First-principles data

When the bond-breaking step (CH3)2NNH2* → CH3N(CH2)NH2* + hydrogen adatom on molybdenum (110) with a preadsorbed CH2CHCHCH2 density of 1.8 nm⁻² (1.12 nm² surface supercell) is calculated with harmonic transition-state theory on r2SCAN+rVV10//rev-vdW-DF2 (remark: the same calculation in rev-vdW-DF2 missed its lab check on clean surfaces' barriers; may be too fast, as any rise to the separated fragments isn't counted), the log10(k_1/s⁻¹), forward step, T = 200 °C is 10.1, the log10(k_1/s⁻¹), forward step, T = 300 °C is 10.5 and the log10(k_1/s⁻¹), forward step, T = 400 °C is 10.8.
When a free-standing (101) slab of tetragonal (P42/nmc) HfO2 with 3 cation layers (indices based on a 3.6 × 3.6 × 5.2 Å unit cell, F substituted for 4 O per 45 Å² on each face, 2 F per O removed) is calculated with LDA on r2SCAN+rVV10 geometries (remark: not checked against measurements), the total energy of the corresponding bulk phase relative to the bulk m-phase (P21/c) is 114.6 meV per cation.
When [001](110) slip in NiAl (Pm-3m) (biaxially compressed by 2% in the plane) is calculated with LDA on r2SCAN geometries (remark: not checked against measurements), the γ_usf, relaxed parallel as well as perpendicular to the slip plane is 784 mJ/m².
When the band of the O-H stretch of hydrogen-bonded OH bonded to Si (2 modes per cell) at the reacting site after the step O-H* + Si(nPr)(OMe)3 → O-Si(nPr)(OMe)2* + MeOH on a-SiO2 terminated by OH at an areal density of 4.1 nm⁻² (1.5 nm² supercell) is calculated with r2SCAN+rVV10 (remark: such values missed their lab check in r2SCAN+rVV10; one small patch, and a learned potential made the glass; the product may have lower forms; rough for a hydrogen-bonded group), the Morse-corrected vibrational frequency is 3172 cm-1.
We ran HSE06 hybrid DFT on a gold-on-aluminum substitution (Au_Al) in ordered In0.125Al0.875N (Cm) (ordered alloy, 4b site with 4 N nearest neighbors at an average distance of 1.90 Å, chemical potentials set to those of the pure elements) (remark: a lower state may be missing; not checked against measurements) and found that its E_f(q = +1, E_F = E_VBM) is 7.43 eV and its E_f(q = 0, E_F = E_VBM) is 8.34 eV.
We ran optB88-vdW//rev-vdW-DF2 on SiH3I on Si-terminated NiSi2(111) (remark: the same calculation in rev-vdW-DF2 missed its lab check) and found that its binding energy to the surface (negative if bound) is -0.46 eV and its reaction energy to form it from the gases SiH4, HI and H2 is -1.13 eV.
When the sublimation of 1/2 mol of solid Ga2Br6 to give 1 mol of gaseous GaBr3 (molecular crystal, sp. gr. P21/c, Z(primitive) = 2) is calculated with r2SCAN-D4//rev-vdW-DF2 (remark: the same calculation in rev-vdW-DF2 missed its lab check on differences between like compounds), the energy of sublimation in the static-lattice approximation is 89.7 kJ/mol and the solid-to-gas enthalpy change at 298 K is 84.8 kJ/mol.
When an O atom (bonded to 4 In at 2.12 to 2.27 Å) in amorphous In-Zn oxide (In:Zn = 2:1) (defect-free, quenched sample 1) is calculated with r2SCAN with semicore states (remark: such values missed their lab check; a learned potential made the glass), the NQCC C_Q for ¹⁷O is 1.86 MHz.
When CH3F on Si-terminated Mo3Si(110) is calculated with rev-vdW-DF2, the change in zero-point energy upon adsorption is 0.03 eV, the q_ads (Bader) is -0.04 e, the work function change upon adsorption at one adsorbate per 1.35 nm² is -0.41 eV and the highest adsorbate normal-mode frequency (harmonic approximation) is 3063 cm-1.
We ran transition-state theory on r2SCAN+rVV10 on the reaction Si-O + H2O → Si-OH + H-O of one molecule with one Si-O bond in amorphous Si2N2O (at one 1.63 Å bond picked for a low transition state, with the attacked Si bonded to 3 O and 1 N, and the leaving O to 2 Si at an angle of 122° to the bond) (remark: not checked against measurements; a learned potential made the glass; may be several orders of magnitude too high; the attacked bond doesn't fully break; no tunnelling or back reaction) and found that its log10 of the rate constant in s⁻¹ from the pre-reaction complex at 25 °C is 2.4 and its log10 of the rate in s⁻¹, normalized per bond, at the equilibrium gas loading for 1 bar and 25 °C is 2.4.
When Ba3Pb5 (Cmcm) (r2SCAN structure, axes b < a < c) is calculated with r2SCAN meta-GGA, the ballistic-limit conductance per cross-sectional area, current crossing the (001) plane is 0.204 ×10¹⁵ S/m², the ballistic-limit conductance per cross-sectional area, current crossing the (100) plane is 0.171 ×10¹⁵ S/m², the ballistic-limit conductance per cross-sectional area, current crossing the (010) plane is 0.202 ×10¹⁵ S/m², the ballistic-limit conductance per cross-sectional area, current crossing the (110) plane is 0.197 ×10¹⁵ S/m², the ballistic-limit conductance per cross-sectional area, current crossing the (101) plane is 0.183 ×10¹⁵ S/m² and the ballistic-limit conductance per cross-sectional area, current crossing the (011) plane is 0.205 ×10¹⁵ S/m².
When an O atom (bonded to 3 Ga; 3.34 Å from the defect) at interstitial H (charge -1; as a hydroxyl; nearest metals Ga at 2.6 Å, Ga at 2.6 Å, Ga at 2.8 Å, Ga at 2.8 Å and Ga at 2.9 Å) in amorphous Ga2O3 is calculated with r2SCAN meta-GGA (remark: such values missed their lab check; a learned potential made the glass; metals trap two of the electrons, and in HSE06 such forms are almost never as stable as charge +1), the NQCC C_Q for ¹⁷O is 4.52 MHz and the asymmetry parameter η of the electric field gradient tensor is 0.86.